| Compound | Case | Method | Remark | Result |
|---|---|---|---|---|
| α-cristobalite SiO2(101) surface with 4.9 single silanol groups/nm² | reaction Si-O-H* + InMe3 → Si-O-InMe2* + CH4 (next cycle's ligand exchange; following O-H* + SiCl4 → O-SiCl3* + HCl and then O-SiCl3* + H2O → O-SiCl2(OH)* + HCl and then O-SiCl2(OH)* + H2O → O-SiCl(OH)2* + HCl and then O-SiCl(OH)2* + H2O → O-Si(OH)3* + HCl; the grafted Si is bonded to one O of the surface), lateral cell size 1.63 nm² | transition-state theory on HSE06-D3(BJ)//r²SCAN+rVV10 with a ωB97M-V cluster correction | r2SCAN+rVV10 missed its lab check on barriers | log10 of the rate of crossing the barrier in s⁻¹ (from the gas at 1 Torr, per free site, 100 °C) 3.0; log10 of the rate of crossing the barrier in s⁻¹ (from the gas at 1 Torr, per free site, 200 °C) 2.5; log10 of the rate of crossing the barrier in s⁻¹ (from the gas at 1 Torr, per free site, 300 °C) 2.2; log10 of the rate of crossing the barrier in s⁻¹ (from the gas at 1 Torr, per free site, 400 °C) 2.0; log10 of the rate constant of crossing the barrier in s⁻¹ (from the adsorbed state, 100 °C) 3.3; log10 of the rate constant of crossing the barrier in s⁻¹ (from the adsorbed state, 200 °C) 5.3 |
| a-Si3N4 surface at coverages of 4.3 nm⁻² for NH2 and 4.3 nm⁻² for NH | etch step (*N)3Si(NH2) + HF(g) → (*N)3SiF + NH3(g) (HF replacing NH2, with a neighbouring group of the surface as the proton's relay), at the silicon atom originally bound to nitrogen at 1.72, 1.75, 1.77 and 1.77 Å, with the 1.72 Å bond being cleaved, 1.16 nm² slab model | transition-state theory on RPBE//r²SCAN+rVV10 | r2SCAN+rVV10 missed its lab check on barriers; its edge-sharing tetrahedra may be unusually reactive; one patch of a glass that a learned potential made; one site of one small amorphous model; the surface is metastable, as it has a lower form | log10 of the rate of crossing the barrier in s⁻¹ (from the gas at 1 Torr, per free site, 250 °C) -6.6; log10 of the rate of crossing the barrier in s⁻¹ (from the gas at 1 Torr, per free site, 600 °C) -3.3; log10 of the rate constant of crossing the barrier in s⁻¹ (from the adsorbed state, 25 °C) -12.6; log10 of the rate constant of crossing the barrier in s⁻¹ (from the adsorbed state, 250 °C) -2.0; log10 of the rate constant of crossing the barrier in s⁻¹ (from the adsorbed state, 600 °C) 3.5 |